Relaxed structures from a DFT study of P substituting for Ru at the coincidence interface of RuAl(110) with N-terminated TiN(111)

They can include metastable forms and reference structures, such as a clean host or a free molecule. Learned potentials proposed many of the starting structures, and made any amorphous part.

A periodic cell (Al78N84PRu77Ti63), relaxed in r2SCAN with the first 68 atoms held:
303
Lattice="-2.9827 8.4365 0 -17.8964 -4.2182 0 0.0428 -0.6317 20.9972" pbc="T T T"
Ti -6.276 -0.769 17.341
Ti -1.321 0.802 17.264
Ti -15.205 1.019 17.34
Ti -4.257 1.421 17.283
Ti -18.213 1.636 17.342
Ti -11.225 5.445 17.327
Ti -3.301 6.458 17.33
Ti -16.229 -4.036 17.393
Ti -11.24 -2.417 17.398
Ti -17.233 -1.185 17.447
Ti -9.238 -0.168 17.371
Ti -12.188 0.432 17.402
Ti -7.21 2.055 17.411
Ti -16.2 3.789 17.416
Ti -5.223 4.242 17.444
Ti -8.235 4.855 17.353
Ti -6.272 7.06 17.384
Ti -14.247 -1.791 17.511
Ti -10.185 2.658 17.452
Ti -13.209 3.204 17.458
Ti -2.273 3.633 17.485
N -17.883 -4.485 18.329
N -19.894 1.172 18.316
N -3.921 3.05 18.325
N -17.866 3.3 18.32
N -6.909 3.782 18.322
N -18.877 -1.853 18.401
N -2.942 0.342 18.428
N -14.887 2.618 18.404
N -9.933 4.431 18.433
N -4.916 5.973 18.383
N -15.898 -2.361 18.492
N -10.828 -0.698 18.526
N -16.986 0.495 18.493
N -5.899 0.877 18.505
N -8.864 1.602 18.53
N -11.845 2.06 18.506
N -12.892 4.904 18.521
N -12.853 -2.908 18.565
N -7.933 -1.406 18.616
N -13.88 -0.031 18.613
N -7.905 6.545 18.618
Ru -12.301 -0.96 19.931
Ru -15.267 -0.964 19.99
Ru -9.402 -0.799 20.03
Ru -6.415 -0.804 19.986
Al -1.974 1.276 20.005
Ru -18.279 -0.886 20.083
Ru -3.489 -0.833 20.1
Al -13.861 1.266 20.127
Ru -9.4 3.31 20.069
Ru -12.399 3.364 20.076
Al -10.833 5.459 20.068
Al -16.813 -3.007 20.161
Al -10.811 -3.02 20.215
Al -19.839 1.221 20.199
Al -16.813 1.253 20.227
Al -10.934 1.277 20.153
Al -7.927 1.266 20.227
Al -4.974 1.277 20.187
Ru -18.278 3.332 20.22
Ru -3.528 3.348 20.229
Ru -15.349 3.351 20.187
Ru -6.46 3.392 20.171
Al -7.901 5.463 20.235
Al -4.966 5.511 20.235
Ru -3.383 7.598 20.181
Al -13.825 -3.034 20.267
Ru -9.457 6.086 1.149
Ru -18.413 -2.366 1.165
Ru -15.416 -2.365 1.214
Ru -12.386 -2.336 1.221
Al -16.878 -0.262 1.242
Al -13.911 -0.264 1.244
Ru -15.368 1.829 1.173
Ru -12.413 1.828 1.151
Ru -9.443 1.819 1.205
Ru -18.374 1.855 1.204
Ru -6.456 1.853 1.216
Ru -3.455 1.885 1.179
Al -13.862 3.967 1.244
Al -10.919 3.956 1.204
Ru -12.382 6.108 1.174
Ru -6.476 6.085 1.243
Ru -3.478 6.074 1.211
Al -10.931 -0.251 1.272
Al -7.91 -0.247 1.279
Al -4.964 -0.239 1.271
Al -2.028 -0.248 1.259
Al -19.902 3.961 1.306
Al -16.873 3.967 1.306
Al -7.972 3.96 1.264
Al -4.986 3.976 1.345
Al -1.935 3.975 1.265
Al -16.917 -2.375 3.325
Al -13.906 -2.366 3.327
Al -10.912 -2.371 3.307
Ru -15.412 -0.266 3.332
Ru -12.425 -0.25 3.34
Al -16.886 1.847 3.321
Al -13.91 1.849 3.3
Al -10.92 1.84 3.314
Al -7.94 1.839 3.341
Al -19.869 1.855 3.339
Al -4.941 1.855 3.334
Al -1.99 1.851 3.326
Ru -9.43 3.95 3.307
Ru -15.397 3.954 3.323
Ru -12.401 3.951 3.326
Al -10.899 6.059 3.3
Al -7.964 6.064 3.328
Al -4.963 6.064 3.342
Ru -18.381 -0.264 3.351
Ru -9.419 -0.273 3.358
Ru -6.437 -0.258 3.351
Ru -3.475 -0.255 3.357
Ru -18.383 3.961 3.365
Ru -6.462 3.95 3.371
Ru -3.454 3.957 3.37
Ru -3.491 8.179 3.356
Ru -18.408 -2.378 5.446
Ru -15.403 -2.391 5.431
Ru -12.395 -2.395 5.418
Ru -9.414 -2.368 5.397
Al -13.931 -0.291 5.448
Al -10.927 -0.262 5.436
Ru -15.389 1.845 5.436
Ru -12.432 1.837 5.42
Ru -9.429 1.856 5.436
Al -10.901 3.94 5.392
Al -7.944 3.949 5.446
Al -13.922 3.953 5.377
Ru -9.445 6.043 5.441
Ru -6.455 6.059 5.439
Al -16.899 -0.274 5.474
Al -7.9 -0.252 5.465
Al -4.965 -0.273 5.478
Al -2.003 -0.269 5.466
Ru -18.376 1.839 5.458
Ru -6.425 1.846 5.463
Ru -3.477 1.846 5.479
Al -19.88 3.947 5.457
Al -16.861 3.944 5.464
Al -4.947 3.956 5.475
Al -1.982 3.953 5.486
Ru -3.47 6.059 5.45
Al -10.851 1.756 7.446
Al -16.938 -2.409 7.484
Al -13.864 -2.391 7.478
Al -10.991 -2.282 7.45
Ru -9.402 -0.36 7.548
Al -14.051 1.697 7.506
Al -19.865 1.844 7.546
Al -7.895 1.81 7.506
Al -4.959 6.046 7.531
Al -10.835 6.074 7.492
Al -7.965 6.052 7.518
Ru -18.422 -0.251 7.628
Ru -15.441 -0.324 7.608
Ru -3.495 -0.302 7.619
Ru -0.519 -0.307 7.57
Ru -12.431 -0.221 7.568
Al -16.9 1.837 7.553
Al -4.957 1.846 7.59
Al -2.014 1.834 7.56
Ru -18.346 3.943 7.573
Ru -15.225 3.922 7.632
Ru -9.426 3.931 7.58
Ru -6.44 3.971 7.589
Ru -3.472 3.972 7.645
Ru -6.415 -0.282 7.652
P -12.772 3.886 7.995
Ru -12.375 2.012 9.438
Ru -12.445 5.736 9.425
Al -19.903 3.981 9.52
Ru -18.384 -2.425 9.626
Ru -15.452 -2.381 9.569
Ru -12.48 -2.402 9.603
Al -7.963 -0.366 9.569
Al -16.945 -0.318 9.586
Al -10.892 -0.349 9.554
Al -13.891 -0.235 9.606
Al -2.05 -0.249 9.589
Ru -9.357 1.752 9.581
Al -7.899 3.893 9.564
Al -4.913 3.886 9.638
Al -16.928 3.964 9.602
Al -5.001 -0.292 9.733
Ru -15.497 1.827 9.741
Ru -6.439 1.842 9.722
Ru -3.441 1.811 9.726
Al -10.734 3.838 9.723
Al -1.975 3.896 9.687
Ru -18.482 1.923 9.808
Ru -9.446 5.969 9.808
Ru -6.436 5.964 9.767
Ru -3.544 6.12 9.855
Al -14.1 3.943 10.09
N -0.011 -0.293 11.216
N -1.974 5.242 11.181
N -7.908 6.629 11.169
N -7.889 -1.312 11.252
N -2.95 0.298 11.28
N -16.739 0.504 11.288
N -3.998 3.142 11.291
N -17.839 3.343 11.297
N -6.976 3.616 11.267
N -5.012 5.921 11.268
N -18.854 -1.61 11.381
N -10.921 -0.741 11.411
N -5.905 0.787 11.376
N -11.946 2.192 11.432
N -9.943 4.364 11.365
N -12.92 4.88 11.402
N -12.832 -2.982 11.477
N -15.871 -2.3 11.465
N -13.848 -0.172 11.488
N -8.948 1.451 11.477
N -14.879 2.824 11.457
Ti -9.557 -1.843 12.339
Ti -10.626 0.998 12.345
Ti -13.554 1.572 12.325
Ti -2.636 2.004 12.337
Ti -19.496 2.791 12.287
Ti -14.526 -3.406 12.377
Ti -17.542 -2.794 12.383
Ti -7.606 0.378 12.431
Ti -16.521 2.166 12.381
Ti -5.654 2.563 12.354
Ti -8.63 3.163 12.384
Ti -3.649 4.781 12.393
Ti -6.602 5.384 12.432
Ti -4.604 7.631 12.405
Ti -12.537 -1.248 12.452
Ti -15.528 -0.648 12.472
Ti -4.619 -0.227 12.472
Ti -18.544 -0.024 12.453
Ti -11.596 3.805 12.541
Ti -9.574 6.003 12.471
Ti -14.547 4.415 12.664
N -1.312 0.855 13.638
N -18.199 1.667 13.631
N -2.297 3.665 13.646
N -5.276 4.238 13.637
N -3.287 6.463 13.605
N -6.276 7.043 13.646
N -16.223 -4.005 13.661
N -14.207 -1.804 13.741
N -17.2 -1.168 13.689
N -6.271 -0.777 13.698
N -9.249 -0.178 13.709
N -12.224 0.438 13.733
N -15.201 1.048 13.707
N -4.282 1.451 13.66
N -7.261 2.035 13.685
N -10.241 2.634 13.717
N -8.247 4.846 13.659
N -11.237 5.482 13.696
N -11.22 -2.36 13.762
N -13.208 3.223 13.766
N -16.215 3.842 13.751
Ti -17.869 -4.539 14.817
Ti -2.966 0.269 14.842
Ti -15.886 -2.303 14.93
Ti -18.876 -1.705 14.864
Ti -7.912 -1.313 14.908
Ti -10.864 -0.721 14.925
Ti -13.876 -0.127 14.939
Ti -16.872 0.496 14.902
Ti -5.945 0.888 14.898
Ti -19.864 1.129 14.855
Ti -8.914 1.512 14.929
Ti -11.907 2.107 14.941
Ti -3.94 3.116 14.858
Ti -17.856 3.304 14.862
Ti -6.926 3.718 14.873
Ti -9.889 4.333 14.914
Ti -4.976 5.933 14.866
Ti -7.931 6.538 14.899
Ti -12.91 -2.893 14.997
Ti -14.859 2.691 14.953
Ti -12.874 4.956 14.97
N -1.64 -0.849 16.047
N -14.542 -3.429 16.133
N -17.538 -2.847 16.06
N -4.615 -0.253 16.105
N -18.539 -0.056 16.1
N -7.592 0.377 16.146
N -2.631 1.983 16.053
N -16.548 2.164 16.111
N -5.602 2.586 16.084
N -19.532 2.797 16.052
N -8.58 3.189 16.12
N -11.555 3.768 16.143
N -3.619 4.781 16.057
N -6.591 5.401 16.083
N -9.566 6.008 16.111
N -9.566 -1.819 16.159
N -12.557 -1.244 16.194
N -15.549 -0.674 16.167
N -10.562 0.98 16.159
N -13.544 1.544 16.155
N -14.532 4.366 16.165

A periodic cell (Al78N84PRu77Ti63), relaxed in r2SCAN with the first 68 atoms held:
303
Lattice="-2.9827 8.4365 0 -17.8964 -4.2182 0 0.0428 -0.6317 20.9972" pbc="T T T"
Ti -6.276 -0.769 17.341
Ti -1.321 0.802 17.264
Ti -15.205 1.019 17.34
Ti -4.257 1.421 17.283
Ti -18.213 1.636 17.342
Ti -11.225 5.445 17.327
Ti -3.301 6.458 17.33
Ti -16.229 -4.036 17.393
Ti -11.24 -2.417 17.398
Ti -17.233 -1.185 17.447
Ti -9.238 -0.168 17.371
Ti -12.188 0.432 17.402
Ti -7.21 2.055 17.411
Ti -16.2 3.789 17.416
Ti -5.223 4.242 17.444
Ti -8.235 4.855 17.353
Ti -6.272 7.06 17.384
Ti -14.247 -1.791 17.511
Ti -10.185 2.658 17.452
Ti -13.209 3.204 17.458
Ti -2.273 3.633 17.485
N -17.883 -4.485 18.329
N -19.894 1.172 18.316
N -3.921 3.05 18.325
N -17.866 3.3 18.32
N -6.909 3.782 18.322
N -18.877 -1.853 18.401
N -2.942 0.342 18.428
N -14.887 2.618 18.404
N -9.933 4.431 18.433
N -4.916 5.973 18.383
N -15.898 -2.361 18.492
N -10.828 -0.698 18.526
N -16.986 0.495 18.493
N -5.899 0.877 18.505
N -8.864 1.602 18.53
N -11.845 2.06 18.506
N -12.892 4.904 18.521
N -12.853 -2.908 18.565
N -7.933 -1.406 18.616
N -13.88 -0.031 18.613
N -7.905 6.545 18.618
Ru -12.301 -0.96 19.931
Ru -15.267 -0.964 19.99
Ru -9.402 -0.799 20.03
Ru -6.415 -0.804 19.986
Al -1.974 1.276 20.005
Ru -18.279 -0.886 20.083
Ru -3.489 -0.833 20.1
Al -13.861 1.266 20.127
Ru -9.4 3.31 20.069
Ru -12.399 3.364 20.076
Al -10.833 5.459 20.068
Al -16.813 -3.007 20.161
Al -10.811 -3.02 20.215
Al -19.839 1.221 20.199
Al -16.813 1.253 20.227
Al -10.934 1.277 20.153
Al -7.927 1.266 20.227
Al -4.974 1.277 20.187
Ru -18.278 3.332 20.22
Ru -3.528 3.348 20.229
Ru -15.349 3.351 20.187
Ru -6.46 3.392 20.171
Al -7.901 5.463 20.235
Al -4.966 5.511 20.235
Ru -3.383 7.598 20.181
Al -13.825 -3.034 20.267
Ru -18.407 -2.351 1.166
Ru -15.408 -2.352 1.216
Ru -12.385 -2.324 1.217
Al -16.868 -0.248 1.242
Al -13.904 -0.25 1.243
Ru -15.36 1.842 1.18
Ru -12.409 1.844 1.158
Ru -9.443 1.842 1.209
Ru -18.367 1.871 1.204
Ru -6.455 1.871 1.22
Ru -3.453 1.899 1.181
Al -13.86 3.982 1.243
Al -10.913 3.975 1.209
Ru -12.378 6.124 1.178
Ru -9.457 6.104 1.151
Ru -6.474 6.098 1.245
Ru -3.472 6.086 1.207
Al -10.925 -0.234 1.263
Al -7.905 -0.23 1.284
Al -4.96 -0.224 1.276
Al -2.023 -0.234 1.26
Al -19.897 3.977 1.305
Al -16.86 3.979 1.314
Al -7.973 3.977 1.279
Al -4.986 3.99 1.349
Al -1.928 3.989 1.263
Al -16.903 -2.344 3.323
Al -13.889 -2.341 3.335
Al -10.92 -2.338 3.286
Ru -18.367 -0.234 3.346
Ru -15.39 -0.234 3.335
Ru -12.408 -0.225 3.342
Al -19.857 1.882 3.336
Al -16.874 1.879 3.321
Al -13.89 1.878 3.321
Al -10.92 1.879 3.335
Al -1.976 1.878 3.327
Ru -15.373 3.984 3.345
Ru -12.397 3.986 3.318
Ru -9.437 3.983 3.337
Al -10.897 6.1 3.319
Al -7.961 6.093 3.324
Al -4.938 6.089 3.324
Ru -9.421 -0.226 3.359
Ru -6.433 -0.223 3.362
Ru -3.466 -0.224 3.362
Al -7.928 1.876 3.357
Al -4.942 1.883 3.352
Ru -18.369 3.992 3.365
Ru -6.457 3.976 3.383
Ru -3.441 3.982 3.365
Ru -3.476 8.21 3.356
Ru -18.381 -2.336 5.443
Ru -15.379 -2.337 5.427
Ru -12.385 -2.329 5.439
Ru -9.488 -2.327 5.357
Ru -15.394 1.886 5.44
Ru -12.41 1.899 5.435
Ru -6.408 6.1 5.403
Ru -3.444 6.1 5.448
Al -16.881 -0.229 5.463
Al -13.892 -0.22 5.455
Al -10.913 -0.188 5.466
Al -7.916 -0.217 5.472
Al -4.949 -0.227 5.5
Al -1.98 -0.222 5.472
Ru -18.357 1.888 5.455
Ru -9.401 1.916 5.461
Ru -6.426 1.862 5.506
Ru -3.457 1.883 5.481
Al -19.856 3.995 5.454
Al -16.848 4.002 5.471
Al -13.901 3.983 5.468
Al -10.925 4.001 5.454
Al -7.927 3.996 5.481
Al -4.928 3.98 5.467
Al -1.959 3.993 5.473
Ru -9.408 6.109 5.452
Al -11.108 6.095 7.282
Al -7.784 6.094 7.449
Al -16.883 -2.329 7.477
Al -13.853 -2.316 7.502
Al -19.84 1.893 7.55
Al -13.939 1.886 7.521
Al -10.874 1.911 7.484
Al -1.981 1.885 7.549
Al -4.903 6.104 7.523
Al -10.873 -2.323 7.554
Ru -3.468 -0.252 7.642
Ru -18.382 -0.195 7.607
Ru -15.388 -0.216 7.58
Ru -12.388 -0.206 7.588
Ru -9.39 -0.201 7.588
Ru -0.472 -0.245 7.563
Al -16.884 1.902 7.551
Al -7.895 1.908 7.563
Al -4.942 1.861 7.603
Ru -18.34 4.003 7.581
Ru -15.357 4.014 7.636
Ru -12.421 3.978 7.618
Ru -6.389 4.008 7.592
Ru -3.437 4.01 7.628
Ru -9.417 4.141 7.69
Ru -6.43 -0.382 7.786
P -9.715 6.075 9.152
Al -19.871 4.048 9.529
Ru -18.346 -2.327 9.613
Ru -15.437 -2.315 9.582
Ru -12.434 -2.331 9.644
Al -16.89 -0.228 9.56
Al -13.896 -0.206 9.591
Al -10.867 -0.23 9.571
Al -1.941 -0.138 9.579
Ru -12.339 1.88 9.58
Al -4.845 3.943 9.639
Al -7.78 4.036 9.594
Ru -9.205 -2.345 9.723
Al -8.003 -0.076 9.686
Ru -15.417 1.919 9.7
Ru -9.375 1.941 9.665
Ru -6.393 1.911 9.734
Ru -3.403 1.86 9.717
Al -10.925 3.918 9.672
Al -16.894 4.041 9.654
Al -1.943 3.961 9.653
Al -4.911 -0.27 9.816
Ru -18.416 1.972 9.806
Al -13.843 3.99 9.78
Ru -6.213 6.097 9.789
Ru -3.435 6.167 9.875
N -0.017 -0.322 11.214
N -19.834 1.019 11.182
N -7.8 6.599 11.164
N -8.081 -1.205 11.267
N -2.984 0.294 11.253
N -16.777 0.49 11.314
N -3.988 3.135 11.302
N -17.842 3.356 11.309
N -6.984 3.575 11.292
N -9.969 4.148 11.328
N -4.929 5.86 11.304
N -18.85 -1.643 11.399
N -10.966 -0.759 11.402
N -5.921 0.758 11.377
N -14.878 2.842 11.408
N -12.898 4.872 11.354
N -12.886 -2.973 11.471
N -15.888 -2.321 11.479
N -13.862 -0.185 11.479
N -8.919 1.407 11.5
N -11.948 2.154 11.489
Ti -9.602 5.999 11.777
Ti -10.629 0.973 12.341
Ti -13.592 1.573 12.313
Ti -2.626 1.995 12.345
Ti -19.504 2.771 12.276
Ti -14.542 -3.414 12.409
Ti -17.54 -2.808 12.4
Ti -9.613 -1.854 12.441
Ti -15.537 -0.652 12.449
Ti -16.525 2.167 12.353
Ti -5.637 2.538 12.351
Ti -8.636 3.15 12.434
Ti -3.658 4.754 12.438
Ti -6.622 5.368 12.399
Ti -4.617 7.613 12.383
Ti -12.562 -1.249 12.477
Ti -4.632 -0.244 12.518
Ti -18.539 -0.042 12.465
Ti -7.612 0.355 12.534
Ti -14.554 4.397 12.538
Ti -11.618 3.774 12.577
N -6.282 -0.839 13.643
N -1.319 0.829 13.642
N -18.198 1.662 13.633
N -5.279 4.219 13.646
N -8.253 4.836 13.62
N -3.284 6.453 13.613
N -6.268 7.022 13.639
N -16.225 -4.02 13.673
N -14.222 -1.804 13.746
N -17.202 -1.18 13.697
N -9.275 -0.184 13.741
N -12.232 0.425 13.747
N -15.211 1.041 13.702
N -4.288 1.432 13.665
N -7.256 2.017 13.706
N -10.247 2.613 13.733
N -2.292 3.646 13.658
N -16.21 3.837 13.738
N -11.245 5.464 13.671
N -11.234 -2.379 13.754
N -13.231 3.223 13.756
Ti -17.866 -4.547 14.818
Ti -2.965 0.252 14.847
Ti -15.882 -2.307 14.937
Ti -18.881 -1.714 14.871
Ti -7.894 -1.352 14.889
Ti -10.866 -0.721 14.94
Ti -13.886 -0.132 14.94
Ti -16.872 0.49 14.9
Ti -5.949 0.893 14.918
Ti -19.857 1.109 14.868
Ti -14.861 2.697 14.93
Ti -3.933 3.095 14.866
Ti -17.861 3.296 14.866
Ti -6.899 3.681 14.885
Ti -9.898 4.351 14.88
Ti -4.985 5.924 14.873
Ti -7.963 6.514 14.852
Ti -12.893 -2.901 14.984
Ti -8.925 1.494 14.957
Ti -11.905 2.091 14.951
Ti -12.915 4.939 14.973
N -1.645 -0.858 16.049
N -14.541 -3.437 16.13
N -17.536 -2.854 16.064
N -4.619 -0.271 16.099
N -18.539 -0.062 16.104
N -7.586 0.363 16.149
N -2.626 1.972 16.059
N -16.547 2.16 16.106
N -5.598 2.578 16.098
N -19.53 2.79 16.052
N -8.582 3.196 16.113
N -11.561 3.769 16.137
N -3.619 4.776 16.06
N -6.596 5.394 16.074
N -9.567 5.997 16.107
N -9.571 -1.834 16.156
N -12.563 -1.249 16.195
N -15.549 -0.676 16.169
N -10.569 0.976 16.169
N -13.554 1.544 16.154
N -14.543 4.356 16.168

A slab (Al78N84PRu77Ti63), relaxed in r2SCAN with the first 68 atoms held:
303
Lattice="-2.9827 8.4365 0 -17.8964 -4.2182 0 0 0 32.23" pbc="T T F"
Ti -1.321 0.802 12.336
Ti -6.276 -0.769 12.412
Ti -9.238 -0.168 12.442
Ti -15.205 1.019 12.412
Ti -4.257 1.421 12.355
Ti -18.213 1.636 12.414
Ti -8.235 4.855 12.425
Ti -11.225 5.445 12.398
Ti -3.301 6.458 12.401
Ti -11.24 -2.417 12.469
Ti -17.233 -1.185 12.519
Ti -12.188 0.432 12.473
Ti -7.21 2.055 12.483
Ti -10.185 2.658 12.524
Ti -13.209 3.204 12.53
Ti -16.2 3.789 12.487
Ti -5.223 4.242 12.515
Ti -19.212 4.401 12.464
Ti -6.272 7.06 12.455
Ti -14.247 -1.791 12.582
Ti -2.273 3.633 12.556
N -3.921 3.05 13.396
N -17.866 3.3 13.392
N -6.909 3.782 13.394
N -1.998 5.39 13.387
N -2.969 8.17 13.4
N -2.942 0.342 13.499
N -0.981 2.365 13.473
N -14.887 2.618 13.476
N -9.933 4.431 13.505
N -4.916 5.973 13.455
N -12.853 -2.908 13.636
N -15.898 -2.361 13.563
N -10.828 -0.698 13.597
N -16.986 0.495 13.564
N -5.899 0.877 13.577
N -8.864 1.602 13.601
N -11.845 2.06 13.577
N -12.892 4.904 13.593
N -7.933 -1.406 13.687
N -13.88 -0.031 13.684
N -7.905 6.545 13.69
Ru -12.301 -0.96 15.003
Ru -15.267 -0.964 15.062
Ru -9.402 -0.799 15.101
Ru -6.415 -0.804 15.058
Al -1.974 1.276 15.077
Ru -9.4 3.31 15.141
Ru -12.399 3.364 15.148
Al -10.833 5.459 15.139
Al -16.813 -3.007 15.232
Ru -18.279 -0.886 15.155
Al -13.861 1.266 15.199
Al -10.934 1.277 15.225
Ru -6.46 3.392 15.242
Ru -6.472 7.604 15.171
Al -13.825 -3.034 15.338
Al -16.813 1.253 15.299
Al -7.927 1.266 15.298
Al -4.974 1.277 15.258
Ru -18.278 3.332 15.291
Ru -3.528 3.348 15.3
Ru -15.349 3.351 15.258
Al -13.794 5.417 15.286
Al -1.943 5.439 15.27
Al -7.901 5.463 15.307
Al -4.966 5.511 15.307
Ru -3.383 7.598 15.253
P -17.16 -1.144 5.579
N -16.019 -2.164 6.435
N -18.627 -1.636 6.406
N -12.92 -2.906 6.536
N -7.93 -1.298 6.537
N -16.878 0.335 6.452
N -2.921 0.342 6.478
N -5.935 0.916 6.513
N -8.92 1.513 6.547
N -14.899 2.696 6.538
N -3.904 3.114 6.495
N -17.84 3.326 6.505
N -6.923 3.716 6.52
N -9.915 4.323 6.539
N -4.93 5.93 6.5
N -7.92 6.545 6.513
N -10.907 -0.696 6.555
N -13.888 -0.1 6.605
N -11.897 2.113 6.559
N -12.915 4.918 6.557
N -1.925 5.316 6.558
N -2.93 8.159 6.555
Ti -2.569 2.026 7.191
Ti -14.543 -3.408 7.26
Ti -9.572 -1.814 7.306
Ti -12.519 -1.209 7.343
Ti -4.604 -0.187 7.251
Ti -7.59 0.401 7.298
Ti -10.557 1.005 7.33
Ti -13.524 1.624 7.336
Ti -16.53 2.188 7.262
Ti -5.592 2.611 7.269
Ti -19.505 2.81 7.295
Ti -8.582 3.215 7.297
Ti -11.563 3.821 7.312
Ti -14.56 4.41 7.315
Ti -3.63 4.822 7.292
Ti -6.603 5.419 7.268
Ti -9.575 6.028 7.28
Ti -4.62 7.619 7.262
Ti -17.534 -2.927 7.517
Ti -15.401 -0.581 7.537
Ti -18.603 0.068 7.503
N -11.254 -2.388 8.83
N -14.237 -1.798 8.813
N -6.264 -0.77 8.799
N -9.254 -0.17 8.831
N -1.289 0.847 8.759
N -15.226 1.026 8.825
N -4.263 1.435 8.767
N -18.171 1.628 8.786
N -7.252 2.035 8.816
N -10.241 2.633 8.84
N -13.23 3.227 8.835
N -2.253 3.628 8.763
N -16.215 3.833 8.78
N -5.255 4.245 8.774
N -19.18 4.451 8.775
N -8.253 4.844 8.8
N -11.244 5.442 8.822
N -3.278 6.441 8.799
N -6.255 7.059 8.772
N -17.192 -1.186 8.889
N -12.229 0.419 8.853
Ti -2.952 0.29 9.873
Ti -5.947 0.9 9.928
Ti -3.93 3.102 9.924
Ti -17.863 3.296 9.93
Ti -9.91 4.326 9.944
Ti -4.972 5.918 9.931
Ti -7.961 6.532 9.939
Ti -2.945 8.084 9.935
Ti -12.904 -2.904 9.986
Ti -15.872 -2.309 10.035
Ti -7.936 -1.313 9.964
Ti -10.867 -0.716 9.988
Ti -13.826 -0.127 10.024
Ti -16.842 0.475 10.007
Ti -8.905 1.512 9.997
Ti -11.891 2.103 9.996
Ti -0.961 2.508 9.975
Ti -14.886 2.699 9.96
Ti -6.919 3.716 9.951
Ti -12.904 4.931 9.973
Ti -1.966 5.322 9.973
N -2.623 1.967 11.125
N -5.599 2.581 11.15
N -19.525 2.785 11.136
N -3.618 4.767 11.139
N -6.594 5.403 11.143
N -4.631 7.584 11.114
N -17.523 -2.866 11.152
N -9.576 -1.842 11.202
N -15.536 -0.676 11.249
N -4.615 -0.252 11.152
N -18.533 -0.062 11.19
N -7.58 0.371 11.204
N -10.566 0.978 11.222
N -13.548 1.553 11.212
N -16.534 2.17 11.177
N -8.587 3.196 11.183
N -11.569 3.769 11.198
N -14.534 4.359 11.207
N -17.504 4.991 11.195
N -9.568 6.002 11.161
N -12.554 -1.261 11.253
Ru -12.372 1.2 17.227
Ru -0.469 1.23 17.235
Ru -3.414 1.26 17.247
Ru -9.419 5.464 17.225
Ru -15.367 -2.994 17.287
Al -16.831 -0.888 17.317
Al -13.866 -0.894 17.311
Al -10.893 -0.879 17.329
Al -7.874 -0.871 17.343
Al -4.925 -0.863 17.337
Ru -18.328 1.23 17.278
Ru -15.321 1.2 17.252
Ru -9.408 1.202 17.277
Ru -6.419 1.231 17.289
Al -13.826 3.34 17.317
Al -10.877 3.333 17.272
Al -7.937 3.338 17.341
Al -1.889 3.35 17.337
Ru -3.436 5.446 17.284
Ru -15.326 5.466 17.303
Ru -12.342 5.481 17.253
Ru -6.437 5.461 17.316
Al -4.965 7.564 17.327
Al -19.858 3.336 17.376
Al -16.82 3.338 17.389
Al -4.948 3.352 17.413
Al -16.86 -2.987 19.399
Al -13.869 -2.995 19.419
Ru -18.331 -0.876 19.425
Ru -15.352 -0.883 19.408
Ru -12.377 -0.882 19.418
Ru -9.393 -0.881 19.422
Ru -6.407 -0.874 19.421
Al -16.836 1.232 19.403
Al -13.857 1.229 19.398
Al -10.891 1.225 19.398
Al -7.911 1.228 19.413
Al -4.909 1.238 19.398
Al -1.936 1.236 19.383
Ru -18.344 3.346 19.439
Ru -15.339 3.336 19.426
Ru -12.358 3.334 19.385
Ru -9.408 3.335 19.4
Ru -6.431 3.335 19.442
Ru -3.416 3.34 19.435
Al -13.841 5.443 19.407
Al -7.928 5.449 19.403
Al -4.924 5.447 19.416
Al -10.876 5.45 19.398
Al -1.93 5.454 19.412
Ru -6.414 7.564 19.423
Ru -3.441 7.566 19.43
Al -16.836 -0.883 21.536
Al -13.875 -0.888 21.535
Al -10.878 -0.883 21.522
Al -7.899 -0.878 21.523
Al -4.923 -0.876 21.528
Ru -18.334 1.227 21.526
Ru -15.353 1.229 21.523
Ru -12.374 1.222 21.52
Ru -9.394 1.226 21.526
Ru -6.409 1.231 21.529
Ru -3.43 1.235 21.522
Ru -0.451 1.23 21.518
Al -19.828 3.34 21.537
Al -16.848 3.34 21.531
Al -13.847 3.332 21.512
Al -10.887 3.333 21.513
Al -7.919 3.338 21.524
Al -4.921 3.344 21.523
Al -1.933 3.345 21.53
Ru -15.348 5.446 21.52
Ru -12.364 5.445 21.523
Ru -9.397 5.448 21.53
Ru -6.422 5.447 21.526
Ru -3.429 5.451 21.526
Al -4.928 7.557 21.53
Ru -15.361 -2.992 21.559
Al -16.872 -2.987 23.625
Al -13.843 -2.993 23.622
Ru -18.345 -0.884 23.615
Ru -12.367 -0.891 23.612
Ru -9.384 -0.88 23.618
Ru -6.411 -0.879 23.62
Al -16.845 1.228 23.638
Al -13.851 1.228 23.632
Al -10.883 1.224 23.626
Al -7.899 1.229 23.632
Al -4.92 1.23 23.638
Al -1.946 1.232 23.618
Ru -15.346 3.338 23.607
Ru -12.365 3.335 23.615
Ru -9.396 3.333 23.616
Ru -6.416 3.34 23.616
Ru -3.438 3.34 23.62
Al -13.852 5.444 23.616
Al -10.882 5.446 23.641
Al -7.91 5.446 23.635
Al -1.946 5.445 23.631
Al -4.925 5.451 23.624
Ru -6.42 7.556 23.619
Ru -3.435 7.563 23.614
Ru -15.355 -0.895 23.683
Ru -18.34 3.348 23.682
Al -10.866 -0.865 25.698
Al -7.904 -0.884 25.707
Al -4.918 -0.88 25.707
Al -16.924 -0.827 25.693
Al -13.786 -0.847 25.691
Ru -15.335 1.188 25.727
Ru -12.344 1.238 25.734
Ru -9.387 1.232 25.724
Ru -6.409 1.224 25.73
Ru -3.419 1.232 25.728
Ru -0.489 1.233 25.701
Ru -18.358 1.273 25.726
Al -19.912 3.304 25.692
Al -16.77 3.286 25.689
Al -13.854 3.305 25.697
Al -10.876 3.35 25.705
Al -7.904 3.335 25.705
Al -4.93 3.323 25.706
Al -1.945 3.372 25.701
Ru -15.315 5.44 25.698
Ru -12.384 5.442 25.73
Ru -9.396 5.448 25.735
Ru -6.418 5.435 25.723
Ru -3.458 5.433 25.73
Al -4.939 7.536 25.699
